First-principles data

r2SCAN meta-GGA gives Ca₂AuAg (space group P4/mmm, #123) a bulk modulus of 48 GPa.

DFT (PBEsol) predicts that In₇N₃As₃Sb (space group Imm2, #44) (uniaxially strained by -2.4% along [001], zero transverse strain) has a density of states within about 0.4 eV of the Fermi level of 0.154 states/eV per atom, an energy relative to the unstrained cell of 3.607 meV/atom and a uniaxial stress, positive in tension of -2.143 GPa.